When the intermediate in the aqueous cleavage of the Si-O bond of Si(CH3)2F-OSiH3 (a cluster model of a low-k organosilicate) by acid hydrolysis with H3O⁺ (3 further explicit waters, etchant at 1 mol/L, associative path; at this point: adduct) is calculated with ωB97M-V/SMD//B3LYP-D4 (remark: a structure keeps a stray imaginary mode), the Wiberg bond index (WBI) for the Si-O bond to the departing group is 0.30, the partial charge on the central Si from IAO population analysis is 1.71 e and the q_IAO(leaving O) is -0.85 e. When an ordered monolayer of the silanetriol C12H12O3Si (O-H* + R-Si(OH)3 → O-Si(OH)2R* + H2O, R = biphenyl-4-yl) on hydroxylated α-Al2O3(0001) (15.3 bridging OH/nm²) (5.11 molecules per nm², 2 per cell) is calculated with BEEF-vdW on rev-vdW-DF2 geometries (remark: this kind of calculation missed its lab check; such changes were mostly too negative; the silanes aren't cross-linked), the vacuum level shift ΔE_vac on coating, excluding band bending is 1.04 eV. We ran r²SCAN ΔSCF on r²SCAN+rVV10 geometries on an O atom (bonded to O, and to 2 Cu of the surface; one of 2 alike) of intact adsorbed O3 on bare Cu(111) (coverage 1.14 per nm²) (remark: at best metastable, as a reacted form is lower) and found that its binding energy of the O 1s photoemission line (zero at the Fermi level, calibrated using one measured line) is 530.72 eV. We ran HSE06 on r²SCAN geometries on an In atom (bonded to 6 O at 2.12 to 2.27 Å) in In-Ga-Zn oxide (amorphous, 3:1:1 metal atomic ratio) (defect-free, quenched sample 2) (remark: such values missed their lab check, which had only other elements; a learned potential made the glass) and found that its ¹¹⁵In NMR quadrupolar coupling parameter C_Q is -136 MHz. When the reaction Si-O + HBr → Si-Br + H-O of one molecule with one Si-O bond in P2O5-SiO2 glass with an atomic ratio Si:P of 8:1 (model composition Si32P4O74) (at one 1.61 Å bond picked as typical, with the attacked Si bonded to 4 O, and the leaving O to 2 Si at an angle of 162° to the bond, with the molecule beside it, before it reacts) is calculated with r²SCAN+rVV10 (remark: the glass is a bond-switching model), the distance between the attacked Si and the leaving O is 1.62 angstrom, the distance from the molecule-derived Br to the attacked Si site is 3.75 angstrom, the distance of the transferred hydrogen atom from the molecule's bromine atom is 1.44 angstrom and the leaving O–transferred H separation is 4.09 angstrom. We ran LDA on r²SCAN+rVV10 geometries on the (100) 180° domain wall in orthorhombic Pca21 Hf0.5Zr0.5O2 (with the tetragonal pattern kept and the polar layers in register, cations ordered in planes that alternate along c, at +2% biaxial strain across the polar axis) (remark: not checked against measurements; the cell's two walls differ) and found that its domain wall energy per unit area is 218.1 mJ/m² and its Em of the whole wall for one step, with O retained in its cation tetrahedron is 133.6 mJ/m². When interstitial tantalum atom at a 90° Shockley partial dislocation in Si [Fd-3m, #227] (Burgers vector 1/6⟨112⟩, line along ⟨110⟩, glide plane (111), core structure: glide set, with the double-period reconstruction, one defect per 15.4 Å of line) is calculated with r²SCAN (remark: not checked against measurements), the charge transition level ε(+1/0) at the dislocation core, relative to the bulk VBM is 0.24 eV, the bulk defect level (+2/+1) above Ev is 0.13 eV, the bulk defect level (+1/0) above Ev is 0.27 eV and the bulk defect level (0/-1) above Ev is 0.65 eV. We ran r²SCAN+rVV10 on polar orthorhombic (Pca21) ZrO2 with Si on 6.25% of the cation sites ((111) film at -1% biaxial strain, one quasi-random Zr30Si2O64 cell, uniform polarization reversal with oxygen crossing the cation planes, through Pbcm) and found that its average volume per cation in the transition-state structure is 33.07 Å³ and its theoretical bandgap energy (at the transition state) is 4.29 eV. When gaseous SnO2⁺ (doublet, cation of: tin dioxide) is calculated with ωB97X-D3(BJ), the length of the shortest bond between central Sn and ligand O is 1.769 angstrom, the longest centre–ligand distance r_max(Sn–O) is 1.914 angstrom and the angle between two Sn–O bonds is 180 deg. When tricarbonyl(trimethylenemethane)ruthenium adsorbed on a full inhibitor layer of pyridine (bound by pyridine → C5H4N* + ½ H2; 4.7 per nm²), less one molecule per cell, on bare W(110) (1.48 nm² cell) is calculated with transition-state theory on rev-vdW-DF2//r²SCAN+rVV10 (remark: not checked against measurements; with estimated vibrations), the molecular desorption activation energy from the local Arrhenius slope at 250 °C is 0.56 eV, the log10 of the rate constant for non-dissociative desorption in s⁻¹ at 150 °C is 10.9, the log10 of the rate constant for non-dissociative desorption in s⁻¹ at 250 °C is 12.2 and the log10 of the rate constant for non-dissociative desorption in s⁻¹ at 350 °C is 13.0. We ran harmonic transition-state theory on rev-vdW-DF2 on the reaction H2* → 2 H* on Ru(0001) precovered with 2.9 tmm per nm² (1.02 nm² cell, tmm: trimethylenemethane) (remark: this method missed its lab check on clean surfaces' barriers; an adsorbed state may be short-lived) and found that its base-10 logarithm of the forward reaction rate constant in s⁻¹ at 200 °C is 13.0, its base-10 logarithm of the forward reaction rate constant in s⁻¹ at 300 °C is 13.1 and its base-10 logarithm of the forward reaction rate constant in s⁻¹ at 400 °C is 13.1. When the dipolar dissociation (DD) channel e⁻ + PdO2 → O⁻ + [PdO]⁺ + e⁻ (gas phase) is calculated with r²SCAN-D4//ωB97X-D3(BJ) (remark: not checked against measurements; a ground state's spin is unsure), the thermochemical threshold at 0 K is 10.54 eV. We ran HSE06+rVV10 on r²SCAN+rVV10 geometries on individual Al atom on a free-standing 1H-WSe2 membrane with a hole of one W atom and the six Se atoms bonded to it (remark: the same calculation in r2SCAN+rVV10 missed its lab check; the empty opening is metastable) and found that its binding energy at the most stable site, relative to the free atom (positive = bound) is 6.36 eV and its energy change from an adatom on the pristine sheet to the most stable site is -5.32 eV. When dissociation of adsorbed CH2N into HCN* and H* on Si-terminated NbSi2(10-12) is calculated with harmonic transition-state theory on optB88-vdW//rev-vdW-DF2 (remark: the same calculation in rev-vdW-DF2 missed its lab check on barriers; the surface itself rearranges), the base-10 logarithm of the forward reaction rate constant in s⁻¹ at 200 °C is -0.3, the base-10 logarithm of the forward reaction rate constant in s⁻¹ at 300 °C is 2.1 and the base-10 logarithm of the forward reaction rate constant in s⁻¹ at 400 °C is 3.7. We ran r²SCAN+rVV10//rev-vdW-DF2 on the reaction CH3OH* + O* → CH3O* + OH* on the Mo(321) surface (remark: the same calculation in rev-vdW-DF2 missed its lab check; a lower minimum lies just before the saddle; no saddle was found on the path; the top lies below the separated reactants or products) and found that its maximum energy along the proposed reaction path, relative to the separately adsorbed reactants is -0.05 eV. We ran r²SCAN on H(O) in o-HfO2 [Pca21, #29] (on the 4a site with 4 Hf + 3 O neighbours at a mean 2.33 Å) and found that its Bader charge on H for defect charge state q = +1 is -0.64 e and its Bader charge on H for defect charge state q = -1 is -0.76 e.